First-principles data

compound  symmetry  system  method  remark  pair interaction energy E_int (negative values indicate attraction) [eV]
Pd6Se7Cl  Pm  close pair  MACE-MPA-0 (machine-learned potential)  -  -0.050
triclinic Ga6Al2P2SiSb5  P1  close dopant pair  PET-OMat-S (machine-learned potential)  -  0.299
monoclinic titanium aluminum sulfide (Ti8AlS9)  Cc  middle pair  PBEsol  doubtful: the cell, or its vacuum, may be too small for this result  0.072
Mg10NiRh7Bi2  I4/mmm  close pair  PET-MAD-S 1.6 (machine-learned potential)  -  0.066
trigonal Cd9Se3Te5S  P3  two widely spaced dopants  B1WC  doubtful: it includes the strain energy of another functional's geometry  -0.032
rhombohedral platinum gold tin antimonide (PtAu5Sn6Sb6)  R3  close dopant pair  PET-OMat-S (machine-learned potential)  doubtful: the cells may differ in a second way, such as a distortion that only some of them made, so their differences needn't come from the stated change  0.131
Pt3Pd3S11Cl  P1  far pair  r2SCAN  doubtful: it includes the strain energy of another functional's geometry  0.059
Mg4Ag4Zn7Ga  C2  far pair  r2SCAN  doubtful: the cell, or its vacuum, may be too small for this result  0.028
HfPb5O8  P1  middle pair  r2SCAN+rVV10+SOC  doubtful: it includes the strain energy of another functional's geometry  2.587
orthorhombic magnesium tin telluride (Mg25Sn2Te27)  Imm2  middle pair  LDA  doubtful: it includes the strain energy of another functional's geometry  -0.052
monoclinic hafnium titanium zinc nitride (HfTi7Zn4N4)  C2/m  close dopant pair  r2SCAN+SOC  doubtful: it includes the strain energy of another functional's geometry  -0.043
tetragonal Ti4CoRu5Ir2Al4  I4mm  two widely spaced dopants  PET-OMAD-S (machine-learned potential)  -  0.197
triclinic Ga3Al10Zn2P6As9  P1  close dopant pair  PET-OMAD-S+D3(BJ) (machine-learned potential)  -  0.323
monoclinic Zn4In4PO9  Cm  close dopant pair  PBEsol  doubtful  -1.028
orthorhombic Ta12Ag2Ir13 intermetallic  Fmm2  middle pair  HSE06  doubtful: it includes the strain energy of another functional's geometry  -0.075
triclinic Pb4Hf2Ti2SeO11  P1  close dopant pair  PET-OMat-S (machine-learned potential)  -  -1.068